Computed values

- In6P2SbAs3 (Pm): GGA-PBEsol enthalpy of mixing ΔH_mix from the Pmm2 end members In3PAs2 and In3PSb2 6.497 meV/atom
- In3PSbAs (Pmm2, no. 25): GGA-PBEsol enthalpy of mixing ΔH_mix from the Pmm2 end members In3PAs2 and In3PSb2 2.389 meV/atom